First-principles data

compound; space group; system; method; remark; result
4H-SiC; -; potassium dopant on a carbon site, on the 2b site with 4 Si neighbours at a mean 1.88 Å; r²SCAN; "a lower state may be missing; the spin is unsure"; "local moment on the K atom (charge +2, in its PAW sphere) 0.02 μB; local moment on the K atom (charge +1, in its PAW sphere) 0.04 μB; local moment on the K atom (charge -1, in its PAW sphere) 0.03 μB"
orthorhombic Si₂ON₂; Cmc2₁, no. 36; potassium dopant on a silicon site; r²SCAN; the spin is unsure; "local moment on the K atom (charge -1, in its PAW sphere) 0.00 μB; local moment on the K atom (charge -2, in its PAW sphere) 0.00 μB"